Computed values

SevenNet-l3i5 (machine-learned potential) gives Fe$_5$Co$_4$Pt$_2$Ni$_3$ (space group P4mm, No. 99) (remark: doubtful: it relaxed to a cell whose proportions differ from the given one's by over 8%) an enthalpy of formation of -0.08 eV atom⁻¹. PBEsol gives Hf$_2$Zr$_2$C$_3$N (space group R-3m, No. 166) an enthalpy of formation of -1.27 eV atom⁻¹.